First-principles data

MoSSe, sheet
functional: PET-OMAD-S (machine-learned potential)
frequency of the lowest Γ-point optical mode (negative values denote imaginary frequencies): 172.2 1/cm

CuKRbBr4 (I-4m2)
functional: DFT-PBEsol
frequency of the lowest Γ-point optical mode (negative values denote imaginary frequencies): -39.27 1/cm

tantalum phosphide (I4_1md)
functional: DFT (LDA)
frequency of the lowest Γ-point optical mode (negative values denote imaginary frequencies): 144.3 1/cm

Li2SnF6 (P-31m)
functional: DFT-PBE
frequency of the lowest Γ-point optical mode (negative values denote imaginary frequencies): 165.9 1/cm
orientationally averaged electronic relative permittivity ε_r,∞: 2.238
direction-averaged n(0): 1.496
refractive index difference n_e − n_o: 0.004

ordered InP0.6As0.4 (R3m)
functional: PET-OMAD-S (machine-learned potential)
frequency of the lowest Γ-point optical mode (negative values denote imaginary frequencies): 32.89 1/cm

Nb2CPb (P6_3/mmc)
functional: DFT-PBEsol
frequency of the lowest Γ-point optical mode (negative values denote imaginary frequencies): 51.18 1/cm

Ga (Cmce), +3.6% biaxial strain in the (100) plane, other dimensions held
functional: DFT-PBEsol
frequency of the lowest Γ-point optical mode (negative values denote imaginary frequencies): 78.62 1/cm

rocksalt niobium monocarbide, -1.6% isotropic strain within the (001) plane
functional: PET-OMat-S (machine-learned potential)
frequency of the lowest Γ-point optical mode (negative values denote imaginary frequencies): 456.8 1/cm